Task: estimate the r2SCAN result for a neutral Hg-site vacancy in HgCd2S3 in Cc (mercury-rich environment).
Answer: formation energy 2.7 eV

Task: estimate the r2SCAN result for a neutral Ga-site vacancy in Ho2Ru3Ga9 in Cmcm (gallium-rich environment).
Answer: formation energy 1.9 eV

Task: estimate the r2SCAN result for a neutral Sc-site vacancy in scandium chromite in Pnma (scandium-rich environment).
Answer: formation energy 9.6 eV

Q: What does r2SCAN+U give for a neutral Ni vacancy in Na2LiNi3O6 in P-1 (Ni-rich)?
A: The formation energy is 4.5 eV.

Task: estimate the r2SCAN+rVV10 result for a neutral Sb vacancy in YSb3Te6 in R3m (Sb-rich).
Answer: formation energy 1.0 eV

Q: What does r2SCAN+rVV10 give for a neutral S-site vacancy in Ag2MgSnS4 in Pc (sulfur-rich environment)?
A: The formation energy is 1.9 eV.

Q: What does r2SCAN+rVV10 give for a neutral S-site vacancy in ZrTeS in P-3m1 (sulfur-rich environment)?
A: The formation energy is 3.6 eV.

Task: estimate the r2SCAN+rVV10 result for a neutral S-site vacancy in Sr2Bi2S5 in P-3m1 (sulfur-rich environment).
Answer: formation energy 2.1 eV

Q: What does HSE06 give for a neutral O-site vacancy in strontium orthogermanate in P21/c (oxygen-rich environment)?
A: The formation energy is 3.8 eV.

Q: What does r2SCAN give for a neutral O-site vacancy in SrTi2Nb2O6 in P4/mmm (oxygen-rich environment)?
A: The formation energy is 5.5 eV.

Task: estimate the r2SCAN+rVV10 result for a neutral N-site vacancy in antiperovskite Mg3AsN (nitrogen-rich environment).
Answer: formation energy 4.5 eV

Task: estimate the r2SCAN+rVV10 result for a neutral O-site vacancy in V2MoO8 in Cmm2 (oxygen-rich environment).
Answer: formation energy 0.5 eV

Task: estimate the r2SCAN+rVV10 result for a neutral O-site vacancy in orthorhombic terbium cobaltite (oxygen-rich environment).
Answer: formation energy 3.7 eV

Task: estimate the r2SCAN+rVV10 result for a neutral Mo-site vacancy in MoTeSe in Pnma (molybdenum-rich environment).
Answer: formation energy 4.8 eV

Q: What does r2SCAN+rVV10 give for a neutral Te-site vacancy in PbY2Te4 in Pnma (tellurium-rich environment)?
A: The formation energy is 3.0 eV.

Q: What does r2SCAN give for a neutral Cd-site vacancy in wurtzite-stannite Li2CdGeS4 (cadmium-rich environment)?
A: The formation energy is 3.8 eV.

Q: What does r2SCAN+U give for a neutral vanadium-site vacancy in BaV4O10 in P-1 (vanadium-rich environment)?
A: The formation energy is 6.5 eV.

Task: estimate the r2SCAN result for a neutral O-site vacancy in Sr6Nb7O21 in R-3 (oxygen-rich environment).
Answer: formation energy 6.6 eV

Q: What does r2SCANh give for a neutral S-site vacancy in wurtzstannite copper cadmium germanium sulfide (sulfur-rich environment)?
A: The formation energy is 2.2 eV.

Task: estimate the r2SCAN result for a neutral O vacancy in NaHgAsO4 in Cmcm (O-rich).
Answer: formation energy 2.2 eV

Task: estimate the r2SCAN result for a neutral Bi vacancy in BiPt2O4 in I41/a (Bi-rich).
Answer: formation energy 4.1 eV

Task: estimate the r2SCAN result for a neutral N-site vacancy in LiV2N3 in Cmcm (nitrogen-rich environment).
Answer: formation energy 2.1 eV

Task: estimate the r2SCAN result for a neutral Cu vacancy in KCu2VSe4 in Ama2 (Cu-rich).
Answer: formation energy 1.1 eV

Task: estimate the r2SCAN result for a neutral Co-site vacancy in Hf2Co3Ni4 in C2/m (cobalt-rich environment).
Answer: formation energy 1.7 eV

Task: estimate the r2SCAN result for a neutral N-site vacancy in KTi4N5 in R-3m (nitrogen-rich environment).
Answer: formation energy 2.8 eV

Task: estimate the r2SCAN+rVV10 result for a neutral Te vacancy in Ga2Te3 in Cc (Te-rich).
Answer: formation energy 1.4 eV

Q: What does r2SCAN+D4 give for a neutral Se-site vacancy in orthorhombic BiSbSe3 (selenium-rich environment)?
A: The formation energy is 1.7 eV.

Q: What does r2SCAN+rVV10 give for a neutral Se-site vacancy in In3AsSe3 in Cm (selenium-rich environment)?
A: The formation energy is 1.2 eV.

Q: What does r2SCAN+U give for a neutral V vacancy in Ti2VO4 in Imma (V-rich)?
A: The formation energy is 0.0 eV.

Task: estimate the r2SCAN result for a neutral Cu-site vacancy in KCu2NbSe4 in Ama2 (copper-rich environment).
Answer: formation energy 1.2 eV

Q: What does r2SCAN+rVV10 give for a neutral In-site vacancy in BiInTe in Pnma (indium-rich environment)?
A: The formation energy is 2.1 eV.

Task: estimate the r2SCAN result for a neutral O vacancy in Pb2Ti3O8 in C2/m (O-rich).
Answer: formation energy 4.7 eV